PBEsol gives MgLaAgGa2 in No. 119 a formation energy from the elements of -0.48 eV/atom.
rev-vdW-DF2 gives HfSn2PtSe8 in No. 10 a formation energy from the elements of -0.55 eV/atom.
PBEsol gives In3Al5P6As2 in No. 160 a formation energy from the elements of -0.38 eV/atom.
WC gives RhCu3Al6 in No. 156 (remark: doubtful: it includes the strain energy of another functional's geometry) a formation energy from the elements of -0.39 eV/atom.
PBEsol gives Zr3Pt2Si4 in No. 12 a formation energy from the elements of -1.02 eV/atom.
OFR2 predicts that Sc2SnTeSe4 in No. 1 (remark: doubtful: it includes the strain energy of another functional's geometry) has a formation energy from the elements of -0.98 eV/atom.
BEEF-vdW gives Pt5RuZn4 in No. 123 a formation energy from the elements of -0.31 eV/atom.
r²SCAN gives WSnTe4 in Cm (remark: doubtful: it includes the strain energy of another functional's geometry) a formation energy from the elements of 0.07 eV/atom.
r²SCAN gives Ti4NbMoNi2 in No. 123 a formation energy from the elements of -0.20 eV/atom.
PBEsol predicts that Hf6AlGaP in P-6 has a formation energy from the elements of -0.63 eV/atom.
HSE06 predicts that LuAu2 in No. 191 (remark: doubtful: it includes the strain energy of another functional's geometry) has a formation energy from the elements of -0.70 eV/atom.
r²SCAN gives TaCoS5 in No. 63 (remark: doubtful: it includes the strain energy of another functional's geometry) a formation energy from the elements of -0.63 eV/atom.
PBEsol gives CsNaLiNiO2 in I-4m2 a formation energy from the elements of -1.07 eV/atom.
HSE06 predicts that MnSi in No. 221 (remark: doubtful: it includes the strain energy of another functional's geometry) has a formation energy from the elements of 0.60 eV/atom. Measurements on MnSi (P213) find a formation enthalpy of -58.8 kJ/mol, or -0.305 eV/atom (298 K).
PET-OMat-S (machine-learned potential) predicts that Mo3Mg in No. 223 has a formation energy from the elements of 0.33 eV/atom.
r²SCAN predicts that Ga2AlAs3 in No. 8 has a formation energy from the elements of -0.50 eV/atom.
PET-OMAD-S (machine-learned potential) predicts that Y2Zn2Pb in No. 127 has a formation energy from the elements of -0.47 eV/atom.
r²SCAN gives CsRbCu6Se4 in Cm a formation energy from the elements of -0.52 eV/atom.
PBEsol gives ordered AlP0.8Sb0.2 in No. 160 a formation energy from the elements of -0.43 eV/atom.
r²SCAN gives CrMn2AuN in No. 123 (remark: doubtful) a formation energy from the elements of -0.42 eV/atom.
vdW-DF-cx predicts that Rh5Co in No. 164 (remark: doubtful: it includes the strain energy of another functional's geometry) has a formation energy from the elements of 0.03 eV/atom.
RPA@PBEsol gives CrRu3 in Pm-3m (remark: doubtful: it includes the strain energy of another functional's geometry) a formation energy from the elements of 0.09 eV/atom.
PBEsol predicts that TiZr3C3 in No. 160 has a formation energy from the elements of -0.78 eV/atom.
PBEsol gives WAlSe4 in No. 12 a formation energy from the elements of -0.45 eV/atom.